Calculated properties

crystal; symmetry; system; functional; remark; result
PdIn2; #140; +1.6% biaxial strain in the (100) plane; DFT (r2SCAN); doubtful; elastic strain energy 3.420 meV atom⁻¹
YSc2AlN4; #166; -0.8% biaxial strain in the (10-10) plane; PET-OMat-S (machine-learned potential); -; "elastic strain energy 1.849 meV atom⁻¹; average of the two in-plane principal stresses (tension taken as positive) -3.240 GPa"
ordered Si0.5Sn0.5; #187; +1% biaxial strain in the (0001) plane; TM; -; "elastic strain energy 2.427 meV atom⁻¹; average of the two in-plane principal stresses (tension taken as positive) 1.680 GPa"
PbSiO3; #221; -4.5% biaxial strain in the (001) plane; DFT (LDA); -; "elastic strain energy 49.00 meV atom⁻¹; average of the two in-plane principal stresses (tension taken as positive) -19.03 GPa"